[PBEsol ΔSCF on r2SCAN+rVV10 geometries] H–Si(111) (one Si–H bond per top-layer atom), C atom (in C5H3F6O2; bonded to 3 F and C; one of 2 alike) of reacted hexafluoroacetylacetone (enol) (turned into C5H3F6O2 (with H from the slab, on Si)), coverage 0.87 × 10¹⁴ cm⁻² (remark: not checked against measurements; other products may be lower; less sure, as electrons probably drifted into a level that the hole pulls down): C 1s core-level shift (CLS) referenced to C in gas-phase hfacH bound to 3 F and C with bond lengths to heavy atoms of 1.34, 1.34, 1.34 and 1.52 Å = -2.06 eV
[r2SCAN+rVV10//rev-vdW-DF2] the sublimation 1/3 Zn3(C6H12NO)3(Me)3(s) → ZnC7H15NO(g) (C6H12NO has SMILES CC([O-])=NC(C)(C)C), molecular crystal, space group P-1, 2 formula units per primitive cell (remark: the same calculation in rev-vdW-DF2 missed its lab check on differences between like compounds): electronic sublimation energy (no vibrational corrections) = 129.3 kJ mol⁻¹, Δ_subH at 298 K (approximated by static Δ_subE − 2RT) = 124.4 kJ mol⁻¹
[PW6B95-D3(BJ)//ωB97X-D3(BJ)] gas-phase reaction CH3CH2OH + Si(OH)(OSiH3)3 → H2O + Si(OSiH3)3(OCH2CH3), second reactant: a molecular model of a lone silanol; surface modeled: silica (remark: not checked against measurements): H(TS) − H(separated reactants) at 298 K on the singlet (S = 0) surface = 67.7 kJ mol⁻¹
[ωB97M-V/C-PCM//B3LYP-D4] Si-N bond breaking in silicon oxynitride (modeled by the cluster Si(OSiH3)(NH2)2-NHSiH3) by H2O with assistance from H3PO4 in aqueous solution, microsolvated by 3 extra waters, 1 mol/L etchant, associative route (remark: this method missed its lab check; no saddle was found, so a constrained structure stands in for it): Gibbs energy of activation Δ‡G for TS1 measured from the isolated reactants (formation of the Si-O bond, 25 °C) = 43.4 kJ mol⁻¹